Formula & Space group & Case & Functional & Remark & Result \\
\hline
orthorhombic ZnCu$_2$GeS$_4$ & - & Co-on-Cu substitution (Co$_{Cu}$), 12.5% Co doping & PBEsol+DMFT & - & maximum dynamically screened moment of a d shell in the paramagnetic state 1.897 Bohr magnetons; maximum equal-time d-shell moment 1.972 Bohr magnetons \\
Zn$_2$CdBeS$_4$ & R3m & neutral Zn antisite on the Be site (Zn$_{Be}$), 32-atom supercell, referenced to the pure elements & optPBE-vdW & doubtful: it includes the strain energy of another functional's geometry & defect formation enthalpy ΔH$_f$ 0.36 eV \\
TaMo & C2/m & (010) surface, 6.8 Å film & HISS+SOC & doubtful: it includes the strain energy of another functional's geometry & γ$_{surf}$ 3.32 J/m2 \\
Ga$_2$InBNP$_3$ & P1 & - & vdW-DF2 & - & hole effective mass (harmonic mean over directions) 0.400 m0; excess enthalpy over a mechanical mixture of Cm Ga$_3$BNP$_3$ and Cm In$_3$BNP$_3$ 33.68 meV atom⁻¹ \\